| compound | symmetry | functional | result |
|---|---|---|---|
| GaRh₂Sc | P4/mmm | DFT-r2SCAN | interband ε2 (3 eV) 14; interband ε2 (5 eV) 15 |
| tricopper antimonide | P6₃/mmc | DFT-r2SCAN | interband ε2 (3 eV) 12; interband ε2 (5 eV) 7.8 |
| Pt₂IrNi₂ | R3̄m | DFT-r2SCAN | interband ε2 (3 eV) 13; interband ε2 (5 eV) 5.1 |
| Pd₄Si | Fdd2 | DFT-r2SCAN | interband ε2 (0.5 eV) 50; interband ε2 (0.75 eV) 23; interband ε2 (1 eV) 25; interband ε2 (1.25 eV) 25; interband ε2 (1.5 eV) 24; interband ε2 (2 eV) 18 |
| CeNa₅O₄ | C2/m | r2SCAN+U | interband ε2 (0.5 eV) 0.02; interband ε2 (0.75 eV) 0.41; interband ε2 (1 eV) 0.61; interband ε2 (1.25 eV) 1.7; interband ε2 (1.5 eV) 3.1; interband ε2 (2 eV) 2.7 |
| ZnRu₅W₂B₂ | P4/mbm | DFT-r2SCAN | interband ε2 (3 eV) 25; interband ε2 (5 eV) 14 |
| Al₉Nb₂Y₃ | Immm | DFT-r2SCAN | interband ε2 (0.5 eV) 61; interband ε2 (0.75 eV) 42; interband ε2 (1 eV) 31; interband ε2 (1.25 eV) 28; interband ε2 (1.5 eV) 25; interband ε2 (2 eV) 21 |
| Zn₅WHf₆ | Cmmm | DFT-r2SCAN | interband ε2 (0.5 eV) 29; interband ε2 (0.75 eV) 19; interband ε2 (1 eV) 19; interband ε2 (1.25 eV) 24; interband ε2 (1.5 eV) 28; interband ε2 (2 eV) 24 |
| GaNiFeV | F4̄3m | DFT-r2SCAN | interband ε2 (0.5 eV) 42; interband ε2 (0.75 eV) 39; interband ε2 (1 eV) 30; interband ε2 (1.25 eV) 25; interband ε2 (1.5 eV) 27; interband ε2 (2 eV) 28 |
| Rh₉Ti₃Y₃Si₂ | P6̄2m | DFT-r2SCAN | interband ε2 (3 eV) 18; interband ε2 (5 eV) 9.6 |
| PtNi₅ | Cmmm | DFT-r2SCAN | interband ε2 (3 eV) 11; interband ε2 (5 eV) 5.0 |
| Mo₃V₂Nb₃ | Immm | DFT-r2SCAN | interband ε2 (3 eV) 19; interband ε2 (5 eV) 17 |
| AuYO | P4/nmm | DFT-r2SCAN | interband ε2 (0.5 eV) 18; interband ε2 (0.75 eV) 11; interband ε2 (1 eV) 8.4; interband ε2 (1.25 eV) 7.2; interband ε2 (1.5 eV) 7.6; interband ε2 (2 eV) 23 |
| NiLaSi | P6̄m2 | DFT-r2SCAN | interband ε2 (0.5 eV) 30; interband ε2 (0.75 eV) 79; interband ε2 (1 eV) 33; interband ε2 (1.25 eV) 24; interband ε2 (1.5 eV) 19; interband ε2 (2 eV) 11 |
| Cu₂Te₃ | C2/m | r2SCAN+rVV10 | interband ε2 (3 eV) 5.9; interband ε2 (5 eV) 7.6 |
| Mg₈Sb | I4/mmm | DFT-r2SCAN | interband ε2 (0.5 eV) 168; interband ε2 (0.75 eV) 81; interband ε2 (1 eV) 53; interband ε2 (1.25 eV) 33; interband ε2 (1.5 eV) 22; interband ε2 (2 eV) 12 |
| ZnMnHf₂ | P4/mmm | DFT-r2SCAN | interband ε2 (3 eV) 21; interband ε2 (5 eV) 11 |
| RhMgAs | P6̄2m | DFT-r2SCAN | interband ε2 (3 eV) 11; interband ε2 (5 eV) 9.1 |
| Pd₉Ti₂Te | P4/mmm | DFT-r2SCAN | interband ε2 (0.5 eV) 35; interband ε2 (0.75 eV) 27; interband ε2 (1 eV) 32; interband ε2 (1.25 eV) 42; interband ε2 (1.5 eV) 42; interband ε2 (2 eV) 38 |
| Sc₄GeCSb | Cmcm | DFT-r2SCAN | interband ε2 (3 eV) 13; interband ε2 (5 eV) 8.3 |
| ReDy₂B₆ | Pbam | DFT-r2SCAN | interband ε2 (0.5 eV) 21; interband ε2 (0.75 eV) 24; interband ε2 (1 eV) 20; interband ε2 (1.25 eV) 16; interband ε2 (1.5 eV) 12; interband ε2 (2 eV) 12 |
| VCrFeSi | F-43m | DFT-r2SCAN | interband ε2 (0.5 eV) 18; interband ε2 (0.75 eV) 26; interband ε2 (1 eV) 16; interband ε2 (1.25 eV) 21; interband ε2 (1.5 eV) 21; interband ε2 (2 eV) 29 |
| MoW₃ | Immm | DFT-r2SCAN | interband ε2 (3 eV) 23; interband ε2 (5 eV) 23 |
| Sn₂BaSb₂ | R3̄m | r2SCAN+rVV10 | interband ε2 (3 eV) 26; interband ε2 (5 eV) 2.7 |
| PdNi₂Ta | I4/mmm | DFT-r2SCAN | interband ε2 (0.5 eV) 2.0; interband ε2 (0.75 eV) 10; interband ε2 (1 eV) 17; interband ε2 (1.25 eV) 21; interband ε2 (1.5 eV) 26; interband ε2 (2 eV) 30 |
| Al₂Mg₁₅Ba₂ | R3̄m | DFT-r2SCAN | interband ε2 (0.5 eV) 99; interband ε2 (0.75 eV) 59; interband ε2 (1 eV) 61; interband ε2 (1.25 eV) 61; interband ε2 (1.5 eV) 49; interband ε2 (2 eV) 20 |
| Ni₆Sc₂C | Fm3̄m | DFT-r2SCAN | interband ε2 (0.5 eV) 104; interband ε2 (0.75 eV) 41; interband ε2 (1 eV) 24; interband ε2 (1.25 eV) 19; interband ε2 (1.5 eV) 21; interband ε2 (2 eV) 19 |
| ZnPtNiMn | I4̄m2 | DFT-r2SCAN | interband ε2 (3 eV) 12; interband ε2 (5 eV) 7.0 |
| Ni₄Sb₃Se₅ | R3 | DFT-r2SCAN | interband ε2 (3 eV) 18; interband ε2 (5 eV) 6.9 |
| ZnIrTi | P3̄m1 | DFT-r2SCAN | interband ε2 (3 eV) 18; interband ε2 (5 eV) 13 |
| GaAu₈Ag₂ | C2/m | DFT-r2SCAN | interband ε2 (0.5 eV) 125; interband ε2 (0.75 eV) 72; interband ε2 (1 eV) 36; interband ε2 (1.25 eV) 19; interband ε2 (1.5 eV) 11; interband ε2 (2 eV) 5.8 |
| Ga₂Ir₂Si | P3̄m1 | DFT-r2SCAN | interband ε2 (3 eV) 14; interband ε2 (5 eV) 9.7 |